Computed values

## (10-10) SrNi2Al9 surface [P6/mmm, No. 191], terminated by 2 Al, with Ni beneath
DFT-r2SCAN results
E_vac − EF: 3.96 eV

## YAuGe [P63mc], (10-10) surface, ending in half a plane of Y over AuGe
DFT-r2SCAN results
E_vac − EF: 2.43 eV

## (110) BaRu4Sb12 surface [Im-3, No. 204], terminated by half a plane of Sb, with Ru2Sb2 beneath
DFT-r2SCAN results
E_vac − EF: 4.66 eV

## (110) Li2Ca surface [Fd-3m, No. 227], LiCa-terminated, with Li beneath
DFT-r2SCAN results
E_vac − EF: 2.93 eV